## monoclinic ordered BaTe0.5Se1.5 [Pc]
r2SCAN+rVV10 results
energy of formation: -1.56 eV per atom

## hexagonal Zn2InAlO5 [P63mc]
DFT-r2SCAN results
energy of formation: -2.14 eV per atom

## Mg6SiSb2Te [P21]
DFT-PBE results
net moment: 0.00 μB per atom

## tetragonal Rb2TlGaTe4 [I-42m]
the RPA on the volume (on PBEsol's orbitals) results
volume by the RPA: 35.02 Å³ per atom